revTPSS run on ordered Al₀.₇₅In₀.₂₅N in Pm3̄m, neutral vacancy on the indium sublattice, 32-atom host supercell, chemical potentials taken from the elemental phases (remark: doubtful: it includes the strain energy of another functional's geometry) finished: formation energy E_f = 1.6 eV
MACE-MPA-0 (machine-learned potential) run on ordered Hf₀.₂₅Ti₀.₇₅O₂ in C222, neutral interstitial xenon, 36-atom host supercell, chemical potentials taken from the elemental phases finished: formation energy E_f = 7.8 eV
PET-MAD-S 1.6 (machine-learned potential) run on stage-1 LiC₆, neutral vacancy on the carbon sublattice, C-rich chemical potentials, 42 atoms per supercell, biaxial ε∥ = -3% in (0001) finished: formation energy E_f = 4.7 eV
MACE-MPA-0 (machine-learned potential) run on InGaZnO₄ in R3m, neutral vacancy on the oxygen sublattice (next to 3 Ga), 28-atom host supercell, chemical potentials taken from the elemental phases finished: formation energy E_f = 4.6 eV